Calculated properties

When Cs₂KRbCa₄Sb₄ (I4mm, tetragonal) (-1% uniaxial strain along [100]) is calculated with r2SCAN, the E_strained − E_unstrained is 0.429 meV/atom and the uniaxial stress σ (positive in tension) is -0.329 GPa.
When Au₂GaAlO₄ (Pnnm, orthorhombic) is calculated with PBEsol, the bulk elastic modulus is 183 GPa.
When AgScGeS₄ (I-4, tetragonal) (on the lattice of AgAlGeS4) is calculated with r2SCAN (remark: without LO-TO splitting), the highest phonon wavenumber at q = 0 (without LO–TO splitting) is 401 cm⁻¹.
We ran r²SCAN+SOC on SrCaAg₂ (Fm-3m, cubic) and found that its electronic density of states near the Fermi level (within about 0.2 eV) is 0.749 states/eV per atom and its Fermi-surface average of v_F is 5.881 10⁵ m/s.
We ran HSE06 on SrCd₅O₆ (C2/m, monoclinic) and found that its cell volume per atom is 13.6 Å^3/atom.
When Ti2CuAl8 (P4/mmm) is calculated with r2SCAN, the room-temperature resistivity is 28.6 μΩ-cm.
We ran r²SCAN+rVV10 on Ga₃B₂P₅ (Imm2, orthorhombic) (remark: doubtful) and found that its average electron effective mass is 0.37 m₀.
We ran r2SCAN on Co₄ZrTaSi₄ (Cmmm, orthorhombic) and found that its longest Ta–neighbour distance in the first coordination sphere is 3.015 Å.